formula & symmetry & system & method & remark & result \\
\hline
CuSe2 & Pnnm & (010) surface, 18.7 Å film & r2SCAN+rVV10 & - & DOS within ~0.2 eV of E_F 0.514 states/eV per atom \\
tetragonal indium bismuthide & P4/nmm, no. 129 & (001) face, 9.8 Å thick film & PBEsol & doubtful & DOS within ~0.2 eV of E_F 0.324 states/eV per atom \\
rhodium germanide & - & slab cut parallel to the (001) plane, ca. 10 Å thick & rSCAN & - & DOS within ~0.2 eV of E_F 0.534 states/eV per atom \\
PdPb2 & I4/mcm & (101) surface, 11.1 Å film & LDA & - & DOS within ~0.2 eV of E_F 0.465 states/eV per atom \\
LaLu & - & slab cut parallel to the (11-20) plane, thickness ≈ 11 Å, Ca substituted for the outermost La & PBEsol & - & DOS within ~0.2 eV of E_F 1.525 states/eV per atom \\
W2Mo3 & C2/m & - & PBE & - & DOS within ~0.2 eV of E_F 0.576 states/eV per atom \\
YHg & Pm-3m & (110) surface, 15.6 Å film & PBEsol & doubtful & DOS within ~0.2 eV of E_F 1.123 states/eV per atom \\
cubic potassium & Im-3m, no. 229 & - & r2SCAN & - & DOS within ~0.2 eV of E_F 0.674 states/eV per atom; average Fermi velocity 9.057 10⁵ m/s \\